DFT results

MgRhPtAl [No. 216] was studied in r2SCAN, where its orbital-resolved DOS at E$_{F}$ for Rh 4d (eV⁻¹ per Rh atom) equals 0.77, its orbital-resolved DOS at E$_{F}$ for Pt 5d (eV⁻¹ per Pt atom) equals 0.32 and its orbital-resolved DOS at E$_{F}$ for Al 3p (eV⁻¹ per Al atom) equals 0.36.

Within r2SCAN, ScHfPd$_{2}$Al$_{4}$ [No. 38] is found to have an orbital-resolved DOS at E$_{F}$ for Sc 3d (eV⁻¹ per Sc atom) of 0.39, an orbital-resolved DOS at E$_{F}$ for Hf 5d (eV⁻¹ per Hf atom) of 0.48, an orbital-resolved DOS at E$_{F}$ for Pd 4d (eV⁻¹ per Pd atom) of 0.079 and an orbital-resolved DOS at E$_{F}$ for Al 3p (eV⁻¹ per Al atom) of 0.13.

La$_{2}$Ni$_{4}$AlP$_{3}$ [No. 115] was studied in r2SCAN, where its orbital-resolved DOS at E$_{F}$ for La 5d (eV⁻¹ per La atom) equals 0.46, its orbital-resolved DOS at E$_{F}$ for La 4f (eV⁻¹ per La atom) equals 0.086, its orbital-resolved DOS at E$_{F}$ for Ni 3d (eV⁻¹ per Ni atom) equals 0.50, its orbital-resolved DOS at E$_{F}$ for Al 3p (eV⁻¹ per Al atom) equals 0.29 and its orbital-resolved DOS at E$_{F}$ for P 3p (eV⁻¹ per P atom) equals 0.27.

Within r2SCAN, CaYIr$_{6}$B$_{4}$ [No. 47] is found to have an orbital-resolved DOS at E$_{F}$ for Ca 3d (eV⁻¹ per Ca atom) of 0.24, an orbital-resolved DOS at E$_{F}$ for Y 4d (eV⁻¹ per Y atom) of 0.67, an orbital-resolved DOS at E$_{F}$ for Ir 5d (eV⁻¹ per Ir atom) of 0.20 and an orbital-resolved DOS at E$_{F}$ for B 2p (eV⁻¹ per B atom) of 0.085.

Within r2SCAN+rVV10, Ti$_{2}$TaTe$_{6}$ [No. 12] is found to have an orbital-resolved DOS at E$_{F}$ for Ti 3d (eV⁻¹ per Ti atom) of 1.11, an orbital-resolved DOS at E$_{F}$ for Ta 5d (eV⁻¹ per Ta atom) of 1.04, an orbital-resolved DOS at E$_{F}$ for Te 5s (eV⁻¹ per Te atom) of 0.009 and an orbital-resolved DOS at E$_{F}$ for Te 5p (eV⁻¹ per Te atom) of 0.16.

Within r2SCAN, Y$_{2}$Rh$_{5}$GeB$_{2}$ [No. 127] is found to have an orbital-resolved DOS at E$_{F}$ for Y 4d (eV⁻¹ per Y atom) of 0.13, an orbital-resolved DOS at E$_{F}$ for Rh 4d (eV⁻¹ per Rh atom) of 0.21, an orbital-resolved DOS at E$_{F}$ for Ge 4s (eV⁻¹ per Ge atom) of 0.051, an orbital-resolved DOS at E$_{F}$ for Ge 4p (eV⁻¹ per Ge atom) of 0.14 and an orbital-resolved DOS at E$_{F}$ for B 2p (eV⁻¹ per B atom) of 0.099.

TmCuGe [P63/mmc] was studied in r2SCAN, where its orbital-resolved DOS at E$_{F}$ for Tm 5d (eV⁻¹ per Tm atom) equals 0.48, its orbital-resolved DOS at E$_{F}$ for Cu 3d (eV⁻¹ per Cu atom) equals 0.072, its orbital-resolved DOS at E$_{F}$ for Ge 4s (eV⁻¹ per Ge atom) equals 0.006 and its orbital-resolved DOS at E$_{F}$ for Ge 4p (eV⁻¹ per Ge atom) equals 0.13.

Within r2SCAN, Mg$_{3}$In$_{12}$Sn [No. 123] is found to have an orbital-resolved DOS at E$_{F}$ for In 5s (eV⁻¹ per In atom) of 0.13, an orbital-resolved DOS at E$_{F}$ for In 5p (eV⁻¹ per In atom) of 0.30, an orbital-resolved DOS at E$_{F}$ for Sn 5s (eV⁻¹ per Sn atom) of 0.094 and an orbital-resolved DOS at E$_{F}$ for Sn 5p (eV⁻¹ per Sn atom) of 0.40.

Within r2SCAN, Ti4GeC2 [Cmcm] is found to have an orbital-resolved DOS at E$_{F}$ for Ti 3d (eV⁻¹ per Ti atom) of 0.68, an orbital-resolved DOS at E$_{F}$ for Ge 4s (eV⁻¹ per Ge atom) of 0.006, an orbital-resolved DOS at E$_{F}$ for Ge 4p (eV⁻¹ per Ge atom) of 0.14 and an orbital-resolved DOS at E$_{F}$ for C 2p (eV⁻¹ per C atom) of 0.068.

TaRhPtCu [No. 119] was studied in r2SCAN, where its orbital-resolved DOS at E$_{F}$ for Ta 5d (eV⁻¹ per Ta atom) equals 0.56, its orbital-resolved DOS at E$_{F}$ for Rh 4d (eV⁻¹ per Rh atom) equals 0.33, its orbital-resolved DOS at E$_{F}$ for Pt 5d (eV⁻¹ per Pt atom) equals 0.18 and its orbital-resolved DOS at E$_{F}$ for Cu 3d (eV⁻¹ per Cu atom) equals 0.12.

Ba6AgGa2 [Immm] was studied in r2SCAN, where its orbital-resolved DOS at E$_{F}$ for Ba 5d (eV⁻¹ per Ba atom) equals 0.73, its orbital-resolved DOS at E$_{F}$ for Ag 4d (eV⁻¹ per Ag atom) equals 0.014, its orbital-resolved DOS at E$_{F}$ for Ga 4s (eV⁻¹ per Ga atom) equals 0.031 and its orbital-resolved DOS at E$_{F}$ for Ga 4p (eV⁻¹ per Ga atom) equals 0.76.

Within r2SCAN, TiRhIrPt [No. 47] is found to have an orbital-resolved DOS at E$_{F}$ for Ti 3d (eV⁻¹ per Ti atom) of 0.23, an orbital-resolved DOS at E$_{F}$ for Rh 4d (eV⁻¹ per Rh atom) of 0.50, an orbital-resolved DOS at E$_{F}$ for Ir 5d (eV⁻¹ per Ir atom) of 0.49 and an orbital-resolved DOS at E$_{F}$ for Pt 5d (eV⁻¹ per Pt atom) of 0.27.

YNi5 [P6/mmm] was studied in r2SCAN, where its orbital-resolved DOS at E$_{F}$ for Y 4d (eV⁻¹ per Y atom) equals 0.24 and its orbital-resolved DOS at E$_{F}$ for Ni 3d (eV⁻¹ per Ni atom) equals 0.69.

Within r2SCAN, Hf$_{4}$Fe$_{3}$Ru [No. 123] is found to have an orbital-resolved DOS at E$_{F}$ for Hf 5d (eV⁻¹ per Hf atom) of 0.16, an orbital-resolved DOS at E$_{F}$ for Fe 3d (eV⁻¹ per Fe atom) of 0.23 and an orbital-resolved DOS at E$_{F}$ for Ru 4d (eV⁻¹ per Ru atom) of 0.069.

FeNi$_{14}$Ru [No. 38] was studied in r2SCAN, where its orbital-resolved DOS at E$_{F}$ for Fe 3d (eV⁻¹ per Fe atom) equals 0.46, its orbital-resolved DOS at E$_{F}$ for Ni 3d (eV⁻¹ per Ni atom) equals 0.99 and its orbital-resolved DOS at E$_{F}$ for Ru 4d (eV⁻¹ per Ru atom) equals 0.84.

MnAu$_{3}$Te$_{4}$ [No. 215] was studied in r2SCAN+rVV10, where its orbital-resolved DOS at E$_{F}$ for Mn 3d (eV⁻¹ per Mn atom) equals 0.19, its orbital-resolved DOS at E$_{F}$ for Au 5d (eV⁻¹ per Au atom) equals 0.20, its orbital-resolved DOS at E$_{F}$ for Te 5s (eV⁻¹ per Te atom) equals 0.010 and its orbital-resolved DOS at E$_{F}$ for Te 5p (eV⁻¹ per Te atom) equals 0.59.

Within r2SCAN, Zr$_{6}$ZnIn [No. 200] is found to have an orbital-resolved DOS at E$_{F}$ for Zr 4d (eV⁻¹ per Zr atom) of 0.41, an orbital-resolved DOS at E$_{F}$ for Zn 3d (eV⁻¹ per Zn atom) of 0.008, an orbital-resolved DOS at E$_{F}$ for In 5s (eV⁻¹ per In atom) of 0.028 and an orbital-resolved DOS at E$_{F}$ for In 5p (eV⁻¹ per In atom) of 0.11.

Ca$_{8}$MgPd$_{2}$ [No. 12] was studied in r2SCAN, where its orbital-resolved DOS at E$_{F}$ for Ca 3d (eV⁻¹ per Ca atom) equals 0.68 and its orbital-resolved DOS at E$_{F}$ for Pd 4d (eV⁻¹ per Pd atom) equals 0.079.

LaMg$_{5}$In$_{7}$ [No. 44] was studied in r2SCAN, where its orbital-resolved DOS at E$_{F}$ for La 5d (eV⁻¹ per La atom) equals 0.61, its orbital-resolved DOS at E$_{F}$ for La 4f (eV⁻¹ per La atom) equals 0.19, its orbital-resolved DOS at E$_{F}$ for In 5s (eV⁻¹ per In atom) equals 0.11 and its orbital-resolved DOS at E$_{F}$ for In 5p (eV⁻¹ per In atom) equals 0.35.

Within r2SCAN, Ca2Ag3InGe4 [P-4m2] is found to have an orbital-resolved DOS at E$_{F}$ for Ca 3d (eV⁻¹ per Ca atom) of 0.17, an orbital-resolved DOS at E$_{F}$ for Ag 4d (eV⁻¹ per Ag atom) of 0.072, an orbital-resolved DOS at E$_{F}$ for In 5s (eV⁻¹ per In atom) of 0.010, an orbital-resolved DOS at E$_{F}$ for In 5p (eV⁻¹ per In atom) of 0.050, an orbital-resolved DOS at E$_{F}$ for Ge 4s (eV⁻¹ per Ge atom) of 0.049 and an orbital-resolved DOS at E$_{F}$ for Ge 4p (eV⁻¹ per Ge atom) of 0.38.

Within r2SCAN, La$_{5}$Mg$_{4}$In [No. 123] is found to have an orbital-resolved DOS at E$_{F}$ for La 5d (eV⁻¹ per La atom) of 1.49, an orbital-resolved DOS at E$_{F}$ for La 4f (eV⁻¹ per La atom) of 0.12, an orbital-resolved DOS at E$_{F}$ for In 5s (eV⁻¹ per In atom) of 0.035 and an orbital-resolved DOS at E$_{F}$ for In 5p (eV⁻¹ per In atom) of 0.68.

Within r2SCAN, Mg$_{2}$NiAu [No. 123] is found to have an orbital-resolved DOS at E$_{F}$ for Ni 3d (eV⁻¹ per Ni atom) of 0.63 and an orbital-resolved DOS at E$_{F}$ for Au 5d (eV⁻¹ per Au atom) of 0.049.

Sc$_{2}$Pt$_{4}$GaSn [No. 38] was studied in r2SCAN, where its orbital-resolved DOS at E$_{F}$ for Sc 3d (eV⁻¹ per Sc atom) equals 0.40, its orbital-resolved DOS at E$_{F}$ for Pt 5d (eV⁻¹ per Pt atom) equals 0.17, its orbital-resolved DOS at E$_{F}$ for Ga 4s (eV⁻¹ per Ga atom) equals 0.038, its orbital-resolved DOS at E$_{F}$ for Ga 4p (eV⁻¹ per Ga atom) equals 0.43, its orbital-resolved DOS at E$_{F}$ for Sn 5s (eV⁻¹ per Sn atom) equals 0.033 and its orbital-resolved DOS at E$_{F}$ for Sn 5p (eV⁻¹ per Sn atom) equals 0.28.

Within r2SCAN, Sc2Rh2Ga3Al [Cm] is found to have an orbital-resolved DOS at E$_{F}$ for Sc 3d (eV⁻¹ per Sc atom) of 0.90, an orbital-resolved DOS at E$_{F}$ for Rh 4d (eV⁻¹ per Rh atom) of 0.45, an orbital-resolved DOS at E$_{F}$ for Ga 4s (eV⁻¹ per Ga atom) of 0.040, an orbital-resolved DOS at E$_{F}$ for Ga 4p (eV⁻¹ per Ga atom) of 0.40 and an orbital-resolved DOS at E$_{F}$ for Al 3p (eV⁻¹ per Al atom) of 0.39.

Within r2SCAN, ScRhSb [No. 62] is found to have an orbital-resolved DOS at E$_{F}$ for Sc 3d (eV⁻¹ per Sc atom) of 0.50, an orbital-resolved DOS at E$_{F}$ for Rh 4d (eV⁻¹ per Rh atom) of 0.43, an orbital-resolved DOS at E$_{F}$ for Sb 5s (eV⁻¹ per Sb atom) of 0.013 and an orbital-resolved DOS at E$_{F}$ for Sb 5p (eV⁻¹ per Sb atom) of 0.26.

Mg$_{5}$Ag$_{4}$Ga [No. 123] was studied in r2SCAN, where its orbital-resolved DOS at E$_{F}$ for Ag 4d (eV⁻¹ per Ag atom) equals 0.027, its orbital-resolved DOS at E$_{F}$ for Ga 4s (eV⁻¹ per Ga atom) equals 0.11 and its orbital-resolved DOS at E$_{F}$ for Ga 4p (eV⁻¹ per Ga atom) equals 0.53.

Within r2SCAN, VCoNiZn [F-43m] is found to have an orbital-resolved DOS at E$_{F}$ for V 3d (eV⁻¹ per V atom) of 0.64, an orbital-resolved DOS at E$_{F}$ for Co 3d (eV⁻¹ per Co atom) of 0.13, an orbital-resolved DOS at E$_{F}$ for Ni 3d (eV⁻¹ per Ni atom) of 0.16 and an orbital-resolved DOS at E$_{F}$ for Zn 3d (eV⁻¹ per Zn atom) of 0.007.

Within r2SCAN+rVV10, Ba$_{2}$SbS$_{3}$ [No. 71] is found to have an orbital-resolved DOS at E$_{F}$ for Ba 5d (eV⁻¹ per Ba atom) of 0.039, an orbital-resolved DOS at E$_{F}$ for Sb 5s (eV⁻¹ per Sb atom) of 0.16, an orbital-resolved DOS at E$_{F}$ for Sb 5p (eV⁻¹ per Sb atom) of 0.36 and an orbital-resolved DOS at E$_{F}$ for S 3p (eV⁻¹ per S atom) of 0.15.

Within r2SCAN, Zn2GaAl6 [C2/m] is found to have an orbital-resolved DOS at E$_{F}$ for Zn 3d (eV⁻¹ per Zn atom) of 0.013, an orbital-resolved DOS at E$_{F}$ for Ga 4s (eV⁻¹ per Ga atom) of 0.078, an orbital-resolved DOS at E$_{F}$ for Ga 4p (eV⁻¹ per Ga atom) of 0.30 and an orbital-resolved DOS at E$_{F}$ for Al 3p (eV⁻¹ per Al atom) of 0.27.

Within r2SCAN+rVV10, Nb$_{2}$IrS$_{6}$ [No. 12] is found to have an orbital-resolved DOS at E$_{F}$ for Ir 5d (eV⁻¹ per Ir atom) of 0.049, an orbital-resolved DOS at E$_{F}$ for Nb 4d (eV⁻¹ per Nb atom) of 0.44 and an orbital-resolved DOS at E$_{F}$ for S 3p (eV⁻¹ per S atom) of 0.074.

Rh3IrZn2 [P4/mmm] was studied in r2SCAN, where its orbital-resolved DOS at E$_{F}$ for Rh 4d (eV⁻¹ per Rh atom) equals 1.00, its orbital-resolved DOS at E$_{F}$ for Ir 5d (eV⁻¹ per Ir atom) equals 1.31 and its orbital-resolved DOS at E$_{F}$ for Zn 3d (eV⁻¹ per Zn atom) equals 0.022.

Pt7InSb2 [I4/mmm] was studied in r2SCAN, where its orbital-resolved DOS at E$_{F}$ for Pt 5d (eV⁻¹ per Pt atom) equals 0.23, its orbital-resolved DOS at E$_{F}$ for In 5s (eV⁻¹ per In atom) equals 0.096, its orbital-resolved DOS at E$_{F}$ for In 5p (eV⁻¹ per In atom) equals 0.15, its orbital-resolved DOS at E$_{F}$ for Sb 5s (eV⁻¹ per Sb atom) equals 0.030 and its orbital-resolved DOS at E$_{F}$ for Sb 5p (eV⁻¹ per Sb atom) equals 0.27.